crystal  symmetry  system  functional  remark  result
Pt  Fm-3m  Cl trapped at a vacancy, Cl next to 9 Pt  r²SCAN  not checked against measurements; run without spin, though r2SCAN would give the crystal moments; the small cell strains the interstitial, raising its energy  interstitial Cl–vacancy binding energy without zero-point correction (positive = attractive) 3.25 eV; vacancy trapping energy of interstitial chlorine with zero-point correction (positive when trapping is favorable) 3.29 eV
ScAl  Pm-3m, No. 221  Cl bound to the Al vacancy, Cl coordinated by 1 Al and 4 Sc  r²SCAN  not checked against measurements  interstitial Cl–vacancy binding energy without zero-point correction (positive = attractive) 2.10 eV; vacancy trapping energy of interstitial chlorine with zero-point correction (positive when trapping is favorable) 2.11 eV
TiSi2  Fddd, No. 70  Cl bound to the Ti vacancy, 4 Ti and 6 Si neighbouring Cl, after migration of one Si from its own sublattice to that of Ti  RPBE on rescaled r2SCAN geometries  not checked against measurements  interstitial Cl–vacancy binding energy without zero-point correction (positive = attractive) 2.66 eV; Eb(Cl–vacancy) for interstitial Cl (positive = bound, incl. r²SCAN ZPE) 2.66 eV
ZrN  Fm-3m, No. 225  Cl bound to the Zr vacancy, Cl coordinated by 6 N and 4 Zr  RPBE on rescaled r2SCAN geometries  not checked against measurements; the small cell strains the interstitial, raising its energy  interstitial Cl–vacancy binding energy without zero-point correction (positive = attractive) 3.09 eV; Eb(Cl–vacancy) for interstitial Cl (positive = bound, incl. r²SCAN ZPE) 3.11 eV